Simulation summary

| Formula | Symmetry | Case | Functional | Remark | Local p-channel spin population (PAW-sphere projection) [electrons] |
|---|---|---|---|---|---|
| monoclinic HfO2 | P21/c | Co on Hf's site, charge 0, spin 5/2, about C1 symmetry, nucleus: O with 1 Co at 2.06 Å and 3 Hf at 2.12 to 2.22 Å, 2.06 Å from the atom with the most spin | HSE06 hybrid DFT | a lower, rearranged state exists | 0.072 |
| alpha-quartz SiO₂ | - | Al on the Si site (Al(Si)), charge +1, spin 1, about C2 symmetry, nucleus: O with 2 Si at 1.59 to 1.63 Å, 2.54 Å from the atom with the most spin, mean of 2 alike | HSE06 hybrid DFT | HSE06, which gave the structure, may spread the hole too far | 0.068 |
| alpha-Al₂O₃ | - | complex of C on the O site and a H interstitial defect (C(O)–Hᵢ), charge 0, spin 1/2, about C1 symmetry, nucleus: O with 4 Al at 1.86 to 1.99 Å, 2.81 Å from the atom with the most spin | HSE06 hybrid DFT | - | 0.026 |
| beta-Si₃N₄ | - | complex of P on the Si site and P on the Si site (P(Si)–P(Si)), charge -1, spin 1/2, about C1 symmetry, nucleus: N with 3 Si at 1.72 to 1.74 Å, 3.04 Å from the atom with the most spin | HSE06 hybrid DFT | this charge is never the stable one | 0.019 |